Formula	System	Method	Remark	Spin-up specific resistance [fΩ m²]	Specific resistance of the spin-down channel [fΩ m²]
manganese at the Σ17 (530) symmetric grain boundary with tilt axis [001] in body-centred cubic molybdenum	substituted for Mo, areal solute concentration 3.46 atoms/nm²	LDA + Landauer transport	the same calculation in r2SCAN missed its lab check on pure metals' clean boundaries; what a magnetic solute adds depends strongly on the functional; the functionals differ on the solute's moment; may not be converged; its magnetic state is unsure	1.47	1.47